At the r2SCAN-D4//ωB97X-D3(BJ) level, the gas-phase ligand exchange Ir(acac)(CO)2 + Al(CH3)3 → Ir(CH3)(CO)2 + Al(acac)(CH3)2 (acac: acetylacetonate) (remark: not checked against measurements) shows a 298 K reaction enthalpy of -26.4 kJ/mol. At the PBE0-D3(BJ) level, the gas-phase reaction CaCp2 + H2O → CaCp(OH) + CpH (remark: not checked against measurements) shows a ΔH_298K for the reaction of 67.5 kJ/mol and a reaction entropy at a temperature of 298 K and a pressure of 1 bar of 24 J/(mol K). According to RPBE//PBE0-D3(BJ), the gas-phase reaction AlH2(CH3O) → AlH2 + CH3O (remark: not checked against measurements) has a ΔH_298K of reaction of 423.9 kJ/mol. According to CCSD(T)//ωB97X-D3(BJ), the gas-phase oxidative addition IrCl(CO)3 + HCl → IrHCl2(CO)3 (remark: the same calculation in ωB97M-V missed its lab check on transition metals' reaction enthalpies; the path may end in a higher isomer of the product) has a 298 K reaction enthalpy of -21.6 kJ/mol. According to ωB97M(2)//PBE0-D3(BJ), the gas-phase reaction V(iBu)4 → VH(iBu)3 + Me2C=CH2 (remark: not checked against measurements) has a ΔH_298K for the reaction of 103.7 kJ/mol. According to PW6B95-D3(BJ)//ωB97X-D3(BJ), the gas-phase silylation BCl3 + SiHCl3 → BCl2SiCl3 + HCl (remark: not checked against measurements) has a 298 K reaction enthalpy of 88.3 kJ/mol. According to PBE0-D3(BJ), the gas-phase reaction SnH3(iPr) → SnH2 + C3H8 (remark: not checked against measurements) has a ΔH_298K for the reaction of 54.4 kJ/mol and a reaction entropy at a temperature of 298 K and a pressure of 1 bar of 145 J/(mol K). At the PW6B95-D3(BJ)//ωB97X-D3(BJ) level, the gas-phase oxidative addition Rh(CH2CHCH2)(CO)2 + H2O → RhH(CH2CHCH2)(OH)(CO)2 (remark: the same calculation in ωB97M-V missed its lab check on transition metals' reaction enthalpies; a species has a lower, rearranged form) shows a 298 K reaction enthalpy of 110.2 kJ/mol. According to RPBE//PBE0-D3(BJ), the gas-phase reaction SiH3OC(CF3)(CHC(CF3)(O)) → Hhfac + SiH2 (Hhfac: hexafluoroacetylacetone (enol)) (remark: not checked against measurements) has a ΔH_298K of reaction of 235.1 kJ/mol. According to r2SCAN-D4//PBE0-D3(BJ), the gas-phase reaction Al(CH3CH(CH2)CH3)2(Me-amd) → Al(CH3CH(CH2)CH3)(Me-amd)(CH3) + CH3CHCH2 (Me-amd: N,N'-dimethylacetamidinate) (remark: the same calculation in ωB97M-V missed its lab check) has a ΔH_298K of reaction of 79.1 kJ/mol. At the r2SCAN-D4//ωB97X-D3(BJ) level, the gas-phase reaction Si(OCH3)3(CH2CH2CH3) + Si(OH)(CH3)(OSiH3)2 → Si(CH3)(OSiH3)2(OSi(OCH3)2(CH2CH2CH3)) + CH3OH (second reactant: a molecular model of a silanol beside a methyl; surface modeled: a low-k organosilicate) (remark: not checked against measurements) shows a 298 K reaction enthalpy of -36.6 kJ/mol. At the PBE0-D3(BJ)//ωB97X-D3(BJ) level, the gas-phase ligand exchange Pt(CH3)3Cp + AlH3 → PtH(CH3)2Cp + AlH2(CH3) (remark: not checked against measurements) shows a 298 K reaction enthalpy of -60.1 kJ/mol. At the r2SCAN+rVV10//PBE0-D3(BJ) level, the gas-phase reaction Al(CH3CH(CH3)O)(N(CH3)2)2 → Al(N(CH3)2)2(CH3CHO) + CH3 (remark: not checked against measurements) shows a ΔH_298K of reaction of 320.8 kJ/mol. According to CCSD(T)//PBE0-D3(BJ), the gas-phase reaction SnH3(nPr) → SnH2 + C3H8 (remark: not checked against measurements) has a ΔH_298K for the reaction of 51.6 kJ/mol. According to PBE0-D3(BJ)//ωB97X-D3(BJ), the insertion channel of the gas-phase SiH2 + SiH2Cl2 reaction leading to SiH2ClSiH2Cl has a 298 K reaction enthalpy of -237.4 kJ/mol. According to PBE0-D3(BJ), the gas-phase reaction SeH(iBu) → Se + isobutane (remark: not checked against measurements) has a ΔH_298K for the reaction of 160.7 kJ/mol and a reaction entropy at a temperature of 298 K and a pressure of 1 bar of 108 J/(mol K).